Simulation summary

## wurtzite copper monochloride in P6<sub>3</sub>mc
GGA-PBE results
ΔH<sub>f</sub>: -0.42 eV per atom
experimental value: CuCl (F-43m): formation enthalpy -137.2 kJ/mol

## ordered Sc<sub>0.5</sub>In<sub>0.5</sub>N, film with its surfaces parallel to the (110) planes, about 9 Å thick ({100} on the underlying cubic axes), with Y for the outermost Sc
r²SCAN results
CBM depth below vacuum: 3.05 eV